Relaxed structures from a DFT study of the reaction C4H11O3Si* + H2 → Si(nBu)(OH)3 + H* at a full inhibitor layer of butyltrihydroxysilane (bound by Si(nBu)(OH)3 → SiC4H11O3* + ½ H2; 5.4 per nm²) on bare W(110)

They can include metastable forms and reference structures, such as a clean host or a free molecule. Learned potentials proposed many of the starting structures, and made any amorphous part.

A slab (C28H78O21Si7W84), relaxed in r2SCAN+rVV10 with the first 42 atoms held:
218
Lattice="12.9382 0 0 -5.9863 11.47 0 0 0 32.5" pbc="T T F"
W 3.862 0.273 6
W 11.586 0.819 6
W 6.373 1.366 6
W 1.159 1.912 6
W 8.883 2.458 6
W 3.669 3.004 6
W -1.545 3.55 6
W 6.18 4.096 6
W 0.966 4.643 6
W 8.69 5.189 6
W 3.476 5.735 6
W -1.738 6.281 6
W 5.986 6.827 6
W 0.772 7.374 6
W 8.497 7.92 6
W 3.283 8.466 6
W -1.931 9.012 6
W 5.793 9.558 6
W 0.579 10.104 6
W -4.635 10.651 6
W 3.09 11.197 6
W 0 0 8.235
W 7.724 0.546 8.235
W 2.51 1.092 8.235
W 10.235 1.639 8.235
W 5.021 2.185 8.235
W -0.193 2.731 8.235
W 7.531 3.277 8.235
W 2.317 3.823 8.235
W 10.042 4.37 8.235
W 4.828 4.916 8.235
W -0.386 5.462 8.235
W 7.338 6.008 8.235
W 2.124 6.554 8.235
W -3.09 7.1 8.235
W 4.635 7.647 8.235
W -0.579 8.193 8.235
W 7.145 8.739 8.235
W 1.931 9.285 8.235
W -3.283 9.832 8.235
W 4.442 10.378 8.235
W -0.772 10.924 8.235
W 1.159 1.894 10.445
W -1.557 3.544 10.441
W 0.961 4.633 10.443
W 3.29 8.476 10.446
W 3.854 0.252 10.479
W 11.586 0.817 10.458
W 6.38 1.364 10.475
W 8.879 2.466 10.462
W 3.672 2.995 10.452
W 6.187 4.101 10.473
W 8.686 5.188 10.478
W 3.483 5.757 10.454
W -1.742 6.29 10.472
W 5.986 6.826 10.479
W 0.784 7.388 10.462
W 8.508 7.926 10.499
W -1.933 9.011 10.489
W 5.794 9.55 10.474
W 0.571 10.102 10.476
W -4.625 10.647 10.486
W 3.086 11.197 10.477
W 12.929 0.013 12.635
W 7.761 0.554 12.636
W 5.015 2.156 12.616
W -0.194 2.737 12.611
W 2.293 3.84 12.561
W 10.057 4.368 12.643
W 4.815 4.881 12.631
W -0.36 5.445 12.581
W 2.116 6.544 12.601
W 7.114 8.775 12.647
W 4.428 10.384 12.645
W 2.489 1.141 12.669
W 10.256 1.659 12.65
W 7.509 3.295 12.722
W 7.311 6.024 12.698
W -3.068 7.113 12.698
W 4.607 7.602 12.727
W -0.57 8.16 12.688
W 1.936 9.254 12.678
W -0.752 10.89 12.67
W -3.303 9.856 12.813
H 1.323 5.273 13.78
O 1.959 9.322 14.745
O 2.406 1.647 14.814
O -0.196 2.634 14.79
O 7.295 3.218 14.816
O 10.052 4.283 14.844
O 7.256 6.287 14.815
O 4.693 7.307 14.784
O -3.517 9.982 14.843
O 10.414 1.742 14.851
O 4.938 2.133 14.884
O 4.84 4.679 14.875
O 4.173 10.477 14.907
O -0.418 10.785 14.913
H -5.007 10.86 14.95
O 0.26 0.086 14.964
H 3.944 2.13 15.003
H -1.145 2.283 14.957
H 8.619 6.71 14.971
O -3.279 6.851 14.968
O -0.393 8.251 14.952
O 6.837 8.852 14.971
H 3.385 9.828 14.986
O 8.027 0.693 15.05
H 7.757 1.666 15.079
H 10.073 3.322 15.1
H 4.671 5.618 15.147
H 6.197 9.58 15.064
H 5.512 0.178 15.351
Si 0.913 1.571 15.42
Si 5.824 3.453 15.43
Si 6.188 7.367 15.401
H -1.253 8.272 15.427
Si 9.63 0.486 15.489
H -0.49 6.207 15.529
Si 0.549 9.535 15.48
Si -2.644 5.585 15.821
H 3.276 0.677 16.044
O -1.093 5.86 16.205
Si -3.176 10.063 16.412
O 3.528 0.036 16.736
H 1.937 3.803 16.923
H 0.206 3.993 16.905
O -2.071 8.922 16.878
H 8.326 5.151 17.119
C 0.856 1.952 17.236
C 6.009 7.099 17.233
H -5.434 10.59 17.207
C 9.908 0.312 17.315
C 5.889 3.326 17.278
H 5.643 6.066 17.324
C 0.814 9.555 17.319
H 6.451 2.392 17.437
H 3.862 2.582 17.424
C 1.017 3.474 17.42
C 9.379 5.279 17.398
H 4.078 8.039 17.428
H -2.391 8.206 17.433
H 4.971 11.463 17.403
H 7.86 8.921 17.512
H 1.867 9.287 17.472
H -0.111 1.621 17.638
C -4.641 9.921 17.557
H 3.345 10.908 17.648
H 6.513 4.111 17.713
H 6.98 7.094 17.739
H 0.232 8.721 17.722
H 7.16 0.161 17.762
H 1.63 1.411 17.788
H 9.699 4.299 17.773
H -0.518 11.183 17.832
H 10.36 2.295 18.034
C 4.543 3.215 18.002
C 5.031 8.013 17.97
H 5.407 9.043 17.977
H 8.653 1.901 18.111
H 4.07 4.203 18.063
C 0.489 10.841 18.087
H 9.095 7.271 18.195
C 9.657 1.484 18.262
C 9.507 6.307 18.523
H -2.372 6.473 18.764
C 1.042 3.939 18.873
H 1.279 5.009 18.89
C -4.284 10.283 19.003
H -3.699 11.21 19.021
H -1.096 4.204 19.063
H 5.111 1.615 19.301
C 4.671 2.612 19.4
H 1.85 3.433 19.413
H 4.406 6.523 19.377
C 4.791 7.55 19.403
H -3.628 9.517 19.434
H 6.769 11.198 19.421
H 7.721 5.68 19.532
C -0.278 3.707 19.594
C 0.589 10.672 19.604
C 9.813 1.069 19.722
H -0.52 2.643 19.656
H 2.847 8.449 19.674
H -0.651 8.887 19.739
H 3.672 2.458 19.821
C 8.767 5.885 19.789
H 9.161 0.21 19.906
H 10.836 0.708 19.88
H 5.752 7.497 19.93
H 6.858 9.524 19.918
H 1.536 10.183 19.854
C 7.429 10.459 19.89
H 6.517 3.6 19.983
H -1.516 10.398 20.015
H 6.609 0.189 20.079
H 9.186 4.936 20.135
C 3.824 8.442 20.163
H 4.186 9.473 20.196
C -0.571 9.879 20.192
C 5.501 3.456 20.357
H 5.058 4.446 20.492
H 8.472 2.535 20.582
H 10.17 3.019 20.6
H -0.256 4.096 20.615
H 8.331 7.845 20.605
C 9.493 2.171 20.719
C 8.83 6.92 20.902
H -3.073 7.169 21.152
H 3.679 8.104 21.191
H 1.354 0.39 21.289
H 5.577 2.987 21.34
H -0.458 9.74 21.269
C -5.161 10.903 21.303
H 9.584 1.817 21.747
H 8.344 6.559 21.81
H -4.511 10.175 21.795
H 6.884 11.024 21.921
